First-principles data

Crystal, Space group, Case, Theory, Result
KO3Br, R3m, "(11-20) surface, 17.8 Å film", PET-OMat-S (machine-learned potential), surface energy σ 0.1 J/m2
SnGeF4, "C2221, No. 20", -, PBE, crystal density 3.835 g/cm³; mean nearest-neighbour (NN) spacing 2.007 Å; lattice constant a 7.216 Å; b-axis length 7.584 Å; length of lattice vector c 8.460 Å; average distance between Sn and its 4 nearest neighbours 2.264 Å